crystal; space group; system; theory; remark; result; measured
ordered SnSe0.5Te0.5; #166; (11-20) face, d_slab = 8.8 Å; LDA; -; electron affinity 4.2 eV; -
HfZrTiN3; P3m1; Nb substituting for Ti, 1 in 4; PET-OMat-S (machine-learned potential); -; substitution energy 1.4 eV; -
MoTaS3Te; #156; substitutional Bi impurity at the Ta site, 1/4 substitution; r2SCAN+D3(BJ)-ATM; -; density of states within about 0.4 eV of the Fermi level 0.190 states/eV per atom; -
1T-PtSe2; P-3m1; -; optB88-vdW; -; "density of states at the Fermi level 0.281 states/eV per atom; mean Fermi velocity 4.049 10⁵ m/s"; -
skippenite (Bi2Se2Te); #166; two-dimensional (2D) nanosheet, number of layers: 2; LDA; -; cleavage energy 0.3 J/m²; -
ordered Ga0.8Al0.2P; #44; -; HSEsol; -; "calculated widest gap near the Fermi level 2.220 eV; calculated gap between filled and empty levels 2.220 eV"; -
Ge3C; #186; (10-10) face, d_slab = 12.5 Å; r2SCAN+rVV10; doubtful: it includes the strain energy of another functional's geometry; surface energy 0.6 J/m²; -
GaIn4As4Sb; #160; (11-20) face, d_slab = 8.6 Å; PET-OMAD-S (machine-learned potential); -; surface energy 0.5 J/m²; -
Hf3Zr2C5; C2/m; Nb substituting for Hf (site 2 of 2), 1 in 9; PBE; -; "lattice constant a 5.706 Å; lattice constant b 3.297 Å; lattice constant c 13.59 Å; mean distance from the doped site to its 6 nearest neighbours 2.287 Å; change in volume per atom -0.846 %"; -
CdPbBr4; #10; two-dimensional (2D) nanosheet, number of layers: 2; rev-vdW-DF2; -; electron affinity 4.3 eV; -
AlKSiO4; #159; substitutional Ba impurity at the K site, dopant: Ba, 16.7%; r2SCAN; -; "lattice constant a 5.174 Å; lattice constant c 8.756 Å; mean distance from the doped site to its 9 nearest neighbours 2.916 Å; change in volume per atom 0.662 %"; -
TiNaAsCl; #160; -; PET-MAD-S 1.6 (machine-learned potential); -; "shear modulus (Hill average) 21.23 GPa; Young's modulus (Hill average) 54.06 GPa; elastic constant C11 68.06 GPa; elastic constant C12 19.75 GPa; elastic constant C13 25.28 GPa; elastic constant C33 83.72 GPa"; -
zincblende AlAs; #216; (110) face, d_slab = 10.1 Å; LDA; -; ionization potential 5.5 eV; AlAs (F-43m): ionisation energy 6 eV
CoNiSi4; R-3m; -; PBE; -; density of states within about 0.2 eV of the Fermi level 0.181 states/eV per atom; -
Al3GaIn2N6; #8; -; PBE; -; "lattice constant a 12.14 Å; lattice constant b 3.272 Å; lattice constant c 7.776 Å"; -
Ga3AsSb2; #156; (11-20) face, d_slab = 4.3 Å; PET-MAD-S 1.6 (machine-learned potential); -; surface energy 0.5 J/m²; -